## clean (111) surface of rhodium, band of the antisymmetric C-H stretch of CH3 bonded to Al and Rh (2 modes per cell) at the reacting site after the step AlMe3 → AlMe2* + Me*, 1.0 nm² cell
r2SCAN+rVV10 results
remark: the product may have lower forms
average length of the bonds undergoing the stretching vibration: 1.099 Å
axial component of the bond's Cartesian interatomic force constant: 28.8 eV/Å²

## (0001)-oriented hexagonal La2O3 with a hydroxylated surface carrying 10.0 OH sites per nm², S atom (in SH; bonded to H, and to 2 La of the surface; accepting an H bond from O) of the adsorbed product of the step OH* + H2S → SH* + H2O, coverage 0.83 per nm²
r2SCAN on r2SCAN+rVV10 geometries results
remark: one of several forms of this termination; the surface is metastable, as it has a lower form; the product may have lower forms
ground-state QTAIM charge of S: -0.59 e

## initially bare GaN(10-10), after adsorbing 6.1 HBr per nm², 0.99 nm² cell
RPBE//r2SCAN+rVV10 results
ΔE_vac vs. the unmodified surface (referenced to the potential deep in the slab): 1.49 eV

## amorphous In-Ga-O with In:Ga = 2:1, O atom (bonded to 3 In and 1 Ga; 3.24 Å from the defect) at an O vacancy holding one H (charge -1; as H on metal; the missing O was bonded to 2 In and 1 Ga; nearest metals Ga at 1.8 Å, In at 2.0 Å, In at 2.4 Å, In at 3.4 Å and In at 3.5 Å)
DFT (r2SCAN) results
remark: such values missed their lab check; a learned potential made the glass; it may ionize in a larger cell; metals trap two of the electrons, and in HSE06 such forms are almost never as stable as charge +1; includes a lasting rearrangement of the glass
¹⁷O QCC (C_Q): 4.15 MHz
asymmetry parameter η of the electric field gradient tensor: 0.70

## SiO2(101) surface in the α-cristobalite phase with a silanol number of 4.9 OH/nm² (single silanols), etch step (*O)3SiBr + HF(g) → (*O)3SiF + HBr(g) (HF replacing Br), 1.63 nm² cell
rev-vdW-DF2//r2SCAN+rVV10 results
remark: r2SCAN+rVV10 missed its lab check on barriers
Ea (from the adsorbed state): 1.57 eV

## the reaction CH3CH2CH2CH2* → CH3CH2CHCH2* + H* on Ir(100)
rev-vdW-DF2 results
remark: this method missed its lab check
energy barrier for the surface reaction from the adsorbed initial state: 0.23 eV

## bare Cu(110), ordered monolayer of the carboxylic acid C5H10O2 (R-COOH → RCOO* + ½ H2, R = butyl), 4.46 molecules per nm², 2 per cell
BEEF-vdW on rev-vdW-DF2 geometries results
remark: not checked against measurements; a thicker slab binds a little more weakly
ΔE_rxn per molecule (vs uncoated surface + gas, negative if favourable): -1.20 eV

## amorphous InGaZnO_x (In/Ga/Zn molar ratio 2/3/1), O atom (bonded to 2 In and 1 Ga; 3.38 Å from the defect) at an O vacancy (charge +2; the missing O was bonded to 1 In, 1 Ga and 1 Zn; nearest metals Zn at 2.3 Å, In at 2.4 Å, Ga at 2.6 Å, In at 3.0 Å and In at 3.2 Å)
HSE06 on r2SCAN geometries results
remark: such values missed their lab check; a learned potential made the glass; includes a lasting rearrangement of the glass
¹⁷O QCC (C_Q): 3.00 MHz

## bare RuAl(110), ordered monolayer of the thiol C7H8S (R-SH → RS* + ½ H2, R = benzyl), 3.19 molecules per nm², 2 per cell
r2SCAN+rVV10 on rev-vdW-DF2 geometries results
remark: this kind of calculation missed its lab check; r2SCAN+rVV10's magnetism here may be an artefact; such changes were mostly too negative; a ring has leant over, and binds through its carbons
coating-induced work function change: -1.40 eV

## aqueous cleavage of the Ti-N bond of Ti(OOH)(OH)2-NHTi(OH)3 (a cluster model of titanium nitride in peroxide) by H2O2 (keeping its O-O bond), 3 further explicit waters, etchant at 1 mol/L, a path on which the metal first binds the new group
r2SCAN-D4/SMD//B3LYP-D4 results
remark: this method missed its lab check; in ωB97M-V/SMD it lies below a neighboring minimum, so is no barrier from that side; includes the metal's uptake of water; the metal may hold too few waters; forms with a further bridge, which can be much lower, were left out
free energy of the hydrogen-transfer transition state TS2 with respect to the isolated reactants at 25 °C: -8.7 kJ mol⁻¹

## Mo substituting for Si at the (113) twin boundary in C54 TiSi2, one solute atom per 0.72 nm², with a the shortest axis and c the longest
DFT (r2SCAN) results
remark: not checked against measurements
segregation energy at the most stable site, relative to a substitutional site in bulk TiSi2 (negative = favorable segregation): -1.92 eV

## mono-F-terminated Ge(111), one F per top-layer Ge, etch step (*Ge)3GeF + H2O(g) → (*Ge)3Ge(OH) + HF(g) (H2O replacing F), 1.25 nm² cell
RPBE//r2SCAN+rVV10 results
remark: not checked against measurements
energy of adsorption before the reaction step (negative if bound): 0.02 eV
energy of reaction between the separated reactants and the separated products: 0.20 eV
energy change from the separated reactants to the products as adsorbed, desorption not included: 0.24 eV
desorption energy of the product molecule: -0.04 eV